compound & space group & system & functional & remark & result \\
\hline
tetragonal CaTiO3 & I4/mcm & -4.5% biaxial strain in the (001) plane, other dimensions held & r2SCAN & - & strain-induced change in total energy 67.52 meV atom⁻¹; avg. in-plane stress (+ = tension) -23.22 GPa \\
CdCu2SiSe3Te & Cm, monoclinic & - & HSE06 & - & heat of formation -0.47 eV/atom \\
PdZr4Si4 & C2/m, monoclinic & - & PET-OMat-S (machine-learned potential) & - & heat of formation -0.95 eV/atom \\
Au2CoMg3 & P4/mmm, tetragonal & - & PET-OMat-S (machine-learned potential) & without LO-TO splitting & ω_max(Γ) 309 cm⁻¹ \\
Cu6PtNi & P4/mmm, tetragonal & - & PET-OMat-S (machine-learned potential) & - & heat of formation -0.06 eV/atom \\
AsCl5 & P63/mmc, hexagonal & - & r²SCAN+D3(BJ) & - & atomic volume 27.6 Å³/atom \\
Ta3ZrGe2 & Fmm2, orthorhombic & - & r2SCAN & - & heat of formation -0.43 eV/atom \\
BaSb3 & P21/c, monoclinic & - & r2SCAN & - & theoretical direct band gap 0.908 eV \\
Sc2Ga2Se3Te3 & P2/m, monoclinic & - & r²SCAN+D3(BJ) & - & atomic volume 26.5 Å³/atom \\
Hg2Sn2TeSSe2 & Cm & - & rev-vdW-DF2 & - & avg. 1NN shell distance (Hg site) 2.886 angstrom \\
InLaCl6 & C2/c, monoclinic & - & Hartree-Fock & - & theoretical band-gap energy 12.29 eV \\
SrLaRu2Si2 & P4mm & - & r2SCAN & - & atomic volume 22.5 Å³/atom \\